DFT results

At the PBEsol level, neutral antisite As on the Te sublattice in Sc8As3PTe3 (No. 166) (supercell size: 30 atoms, reference: pure elements) shows a formation energy of -0.16 eV.

According to HSE06, a neutral Ba vacancy (8-fold site) in Ba2Ti2O5 (No. 123) (supercell size: 36 atoms, reference: pure elements) (remark: doubtful: it includes the strain energy of another functional's geometry) has a formation energy of 3.28 eV.

At the OFR2 level, a neutral Pd vacancy (4-fold site) in AgPd2AuO4 (P2/m) (24-atom cell, from the pure elements) (remark: doubtful: it includes the strain energy of another functional's geometry) shows a formation energy of 2.34 eV.

According to r2SCAN, neutral antisite In on the Y sublattice in YCoIn5 (No. 123) (supercell size: 28 atoms, reference: pure elements) has a formation energy of 3.39 eV.

According to PBEsol, a neutral O vacancy (site 5 of 6) in BaLaZnNbO6 (No. 1) (supercell size: 40 atoms, reference: pure elements) has a formation energy of 5.23 eV.

At the r2SCAN level, a neutral Nb vacancy (site 2 of 2) in alpha-NbO2 (Nb-rich limit, 48-atom supercell) shows a formation energy of 3.23 eV.

At the PET-OMat-S (machine-learned potential) level, a neutral Ca vacancy in SrCaAuSi3 (Fmmm) (24-atom cell, from the pure elements) shows a formation energy of 2.59 eV.

At the r2SCAN level, neutral interstitial B in CoNi7 (No. 187) (Ni-rich limit, 24-atom supercell) shows a formation energy of 0.64 eV.

According to mBEEF, neutral interstitial O in Ti2WCu (No. 123) (supercell size: 32 atoms, reference: pure elements) (remark: doubtful: it includes the strain energy of another functional's geometry) has a formation energy of -3.69 eV.

At the PET-OMat-S+D3(BJ) (machine-learned potential) level, a neutral Al interstitial in wurtzite AlAs (No. 186) (As-rich limit, 48-atom supercell) shows a formation energy of 3.42 eV.

According to MS1, a neutral O vacancy (site 3 of 3) in SrCaAl4O8 (No. 44) (supercell size: 42 atoms, reference: pure elements) (remark: doubtful: it includes the strain energy of another functional's geometry) has a formation energy of 6.22 eV.

According to r2SCAN, a neutral Sr vacancy (site 2 of 3) in Sr4Bi2O (No. 11) (supercell size: 28 atoms, reference: pure elements) has a formation energy of 3.62 eV.

According to LDA, a neutral Se vacancy (site 5 of 8) in ZrSn4S2Se8 (No. 1) (supercell size: 30 atoms, reference: pure elements) (remark: doubtful: it includes the strain energy of another functional's geometry) has a formation energy of 1.72 eV.

According to LDA, a neutral N vacancy in ε-Ti2N (No. 136) (Ti-rich limit, 24-atom supercell) (remark: doubtful: it includes the strain energy of another functional's geometry) has a formation energy of 0.42 eV.

According to vdW-DF3-opt1, a neutral Si vacancy (11-fold site) in Ta2Ru3Si2 (R3m) (28-atom cell, from the pure elements) has a formation energy of 4.86 eV.

According to GAM, neutral antisite Te on the Si sublattice in Sc8Si3Te4Se (No. 166) (supercell size: 32 atoms, reference: pure elements) (remark: doubtful: it includes the strain energy of another functional's geometry) has a formation energy of -0.59 eV.

According to r2SCAN, a neutral O vacancy (1-fold site) in CoSO4 (No. 62) (supercell size: 48 atoms, reference: pure elements) (remark: not the ground state) has a formation energy of 3.06 eV.

According to PBEsol, neutral antisite Al on the Ni sublattice in Pt3Ni2CuAl6 (No. 65) (supercell size: 24 atoms, reference: pure elements) has a formation energy of 1.44 eV.

At the PBEsol level, a neutral O vacancy (site 1 of 4) in NaNpCO5 (No. 31) (supercell size: 32 atoms, reference: pure elements) shows a formation energy of 4.40 eV.

At the SevenNet-l3i5+D3(BJ) (machine-learned potential) level, a neutral Te vacancy (site 2 of 3) in Cd4SeTe3 (No. 7) (supercell size: 32 atoms, reference: pure elements) shows a formation energy of 2.20 eV.

At the r2SCAN level, a neutral Ag vacancy in PtAgF6 (P-31c) (48-atom cell, from the pure elements) shows a formation energy of 3.04 eV.

According to PBEsol, a neutral In vacancy in InSn3Te4 (No. 123) (supercell size: 32 atoms, reference: pure elements) has a formation energy of 0.51 eV.

According to r2SCAN+SOC, a neutral Na vacancy in NaIrPb2O6 (No. 146) (supercell size: 40 atoms, reference: pure elements) (remark: doubtful: it includes the strain energy of another functional's geometry) has a formation energy of 3.57 eV.

According to r2SCAN-L, neutral antisite vanadium on the W sublattice in Zr2V3W (No. 166) (supercell size: 24 atoms, reference: pure elements) (remark: doubtful: it includes the strain energy of another functional's geometry) has a formation energy of 0.47 eV.

According to r2SCAN, a neutral Zn vacancy in Hf4AuZnC2 (P-6m2) (32-atom cell, from the pure elements) has a formation energy of 1.88 eV.

At the r2SCAN+D3(BJ)-ATM level, a neutral Al vacancy in YbAl2 (No. 227) (Yb-rich limit, 24-atom supercell) shows a formation energy of 1.16 eV.

According to r2SCAN, a neutral Mg vacancy in MgYAgCu (No. 216) (supercell size: 32 atoms, reference: pure elements) (remark: doubtful) has a formation energy of 1.87 eV.

According to HSE06, neutral antisite Zn on the S sublattice in Zn4SSe3 (No. 156) (supercell size: 32 atoms, reference: pure elements) (remark: doubtful: it includes the strain energy of another functional's geometry) has a formation energy of 5.20 eV.

At the vdW-DF2 level, a neutral Zn vacancy in ZrZnGa2 (No. 123) (supercell size: 32 atoms, reference: pure elements) (remark: doubtful: it includes the strain energy of another functional's geometry) shows a formation energy of -0.25 eV.

At the r2SCAN+rVV10+SOC level, a neutral S vacancy (site 1 of 7) in Pb3Bi2S6 (No. 2) (supercell size: 44 atoms, reference: pure elements) (remark: doubtful: it includes the strain energy of another functional's geometry) shows a formation energy of 2.23 eV.

At the PET-OMAD-S (machine-learned potential) level, a neutral Y interstitial in Y2RuPt3Ga4 (No. 115) (supercell size: 30 atoms, reference: pure elements) shows a formation energy of 2.04 eV.

According to r2SCAN, neutral antisite Al on the P sublattice (site 2 of 6) in Al2BP3 (No. 8) (supercell size: 72 atoms, reference: pure elements) has a formation energy of 2.93 eV.